Calculated properties

With PET-MAD-S 1.6 (machine-learned potential), we obtain for S8 Sn1 Ti2 Zr1 (C2/m) an E_f of -1.3 eV atom⁻¹.

With DFT-r2SCAN, we obtain for Ge2 Hf1 O8 Si1 (C2/m) (ordered C2/m structure with 33% unlike-atom pairs) an E_f of -2.5 eV atom⁻¹.